First-principles data

amorphous Ga-Zn oxide (Ga:Zn = 1:2), Zn atom (bonded to 4 O at 1.87 to 2.25 Å), defect-free, quenched sample 7 / LAK on r2SCAN geometries (remark: such values missed their lab check; a learned potential made the glass) / C_Q(⁶⁷Zn) 41.6 MHz
vapor-phase conversion of RhCl3 to Rh(CH3C(O)O)Cl2 by protonolysis with CH3C(O)OH (byproduct HCl) / r2SCAN-D4//ωB97X-D3(BJ) (remark: the same calculation in ωB97M-V missed its lab check on transition metals' reaction enthalpies; a ground state's spin is unsure) / heat of reaction ΔH at 298 K -59.9 kJ/mol
amorphous In-Zn oxide (In:Zn = 5:1), O atom (neighbours Zn at 2.05 Å (which has 5 O), In at 2.14 Å (5 O), In at 2.17 Å (6 O), In at 2.17 Å (5 O); 3.39 Å from the defect) at an O vacancy (charge +2; the missing O was bonded to 3 In and 1 Zn; nearest metals Zn at 1.3 Å, In at 2.3 Å, In at 2.4 Å, In at 2.9 Å and Zn at 3.2 Å) / r2SCAN (remark: not checked against measurements; a learned potential made the glass; includes a lasting rearrangement of the glass; without the cell's charged background, about 0.2 eV higher per unit of positive charge; with the core hole its sign may differ) / O 1s binding energy shift in the initial-state approximation, relative to the O mean in the pristine film 0.39 eV / O 1s binding energy shift without final-state effects, relative to the same atom in the absence of the defect 0.64 eV
amorphous multicomponent oxide with In, Ga and Zn cations in a mole ratio of 1:1:4, Ga atom (bonded to 4 O; 3.01 Å from the defect) at interstitial H (charge -1; as H on metal; nearest metals Zn at 1.6 Å, Zn at 1.7 Å, Ga at 3.0 Å, Ga at 3.1 Å and Zn at 3.6 Å) / r2SCAN (remark: such values missed their lab check; a learned potential made the glass; usually not the lowest form at this charge) / ⁷¹Ga C_Q -14.9 MHz / ηQ 0.75
gaseous La(SH)3, name: tris(sulfanyl)lanthanum / binary-encounter-Bethe (BEB) theory on G0W0 levels//ωB97X-D3(BJ) (remark: not checked against measurements) / total electron-impact ionization cross section at 10 eV 0.227 Å² / total electron-impact ionization cross section at 12 eV 2.41 Å² / total electron-impact ionization cross section at 15 eV 5.76 Å² / total electron-impact ionization cross section at 20 eV 10.4 Å² / total electron-impact ionization cross section at 30 eV 15.8 Å² / total electron-impact ionization cross section at 50 eV 19.2 Å²
hydroxylated α-Al2O3(0001), with 15.3 bridging OH per nm², reaction O-H* + Si3H8 → O-SiH2(SiH3)* + SiH4 (first ligand exchange), calculated in a cell of 1.37 square nanometers / r2SCAN+rVV10 / E_HOMO − E_vac of the slab before the reaction step -5.57 eV / E_LUMO of the slab vs. vacuum (before the step) -0.60 eV / highest occupied level of the slab relative to the vacuum level after the reaction and removal of any gaseous product -5.27 eV / position of the reacted slab's lowest empty electronic state relative to E_vac after release of any product gas -0.79 eV
CH4 adsorbed on hydroxylated MgO(111), with 13.1 bridging OH per nm², coverage 1.09 per nm², intact / HSE06-D3//r2SCAN+rVV10 (remark: not checked against measurements) / E_ads (negative for stable adsorption) -0.17 eV
unmodified molybdenum (110), ordered monolayer of the sulfonic acid C6H6O3S (R-SO3H → RSO3* + ½ H2, R = phenyl), areal density 4.09 nm⁻², 2-molecule supercell / optB88-vdW on rev-vdW-DF2 geometries (remark: this kind of calculation missed its lab check; such changes were mostly too negative; noisy by about 0.05 eV) / coating-induced work function change -2.77 eV